Calculations on RbKSiO3 [C2/m] with r2SCAN yield a theoretical band gap of 4.77 eV.